Calculated properties

## monoclinic Ge2 Ni1 Ru1(100) slab (#4), 4.8 Å slab
PBE+rVV10L results
density of states within about 0.2 eV of the Fermi level: 0.449 states/eV per atom

## tetragonal cadmium(001) slab (#139), 7.2 Å slab
WC results
density of states within about 0.2 eV of the Fermi level: 0.416 states/eV per atom

## hexagonal Al1 Ge1 Sr1(11-20) slab (#187), 8.6 Å slab
PBEsol+SOC results
density of states within about 0.2 eV of the Fermi level: 0.500 states/eV per atom

## monoclinic Ge1 Si3 Ti2(001) slab (#13), 4.3 Å slab
rev-vdW-DF2 results
density of states within about 0.2 eV of the Fermi level: 0.761 states/eV per atom

## face-centered cubic gold(311) slab, 11.1 Å slab
PBE+D3(BJ) results
density of states within about 0.2 eV of the Fermi level: 0.318 states/eV per atom

## InVSe4 (Pmn21), sheet, 1 layer
vdW-DF-C09 results
density of states within about 0.2 eV of the Fermi level: 0.393 states/eV per atom

## monoclinic Ag1 Cu1 S2(010) slab (#14), 9.5 Å slab
PBE results
density of states within about 0.2 eV of the Fermi level: 0.678 states/eV per atom

## cubic indium(001) slab (#229), 9.5 Å slab
PBE results
density of states within about 0.2 eV of the Fermi level: 0.459 states/eV per atom

## orthorhombic Ni3 Ru1(100) slab (#59), 8.2 Å slab
optB88-vdW results
density of states within about 0.2 eV of the Fermi level: 1.739 states/eV per atom

## tetragonal C1 Cr2 N1 Nb2 (#99)
r2SCAN results
density of states within about 0.2 eV of the Fermi level: 0.400 states/eV per atom

## WGeSi (I4mm), (110) surface, 11.5 Å film
PBE results
density of states within about 0.2 eV of the Fermi level: 0.615 states/eV per atom

## tetragonal Ga3 Pt1 Y1(100) slab (#119), 6.1 Å slab
PBE results
density of states within about 0.2 eV of the Fermi level: 0.502 states/eV per atom

## monoclinic Ti1 W4(100) slab (#12), 19.4 Å slab
PBE results
density of states within about 0.2 eV of the Fermi level: 0.780 states/eV per atom

## Ta1 W1, (100) thin film, film thickness ~11 Å
PBE results
density of states within about 0.2 eV of the Fermi level: 1.068 states/eV per atom

## hexagonal molybdenum mononitride(11-20) slab (#194), 7.1 Å slab
PBEsol results
density of states within about 0.2 eV of the Fermi level: 0.602 states/eV per atom

## tetragonal Ge1 Pd2 Si1(110) slab (#123), 6.5 Å slab
PBE results
remark: doubtful
density of states within about 0.2 eV of the Fermi level: 0.431 states/eV per atom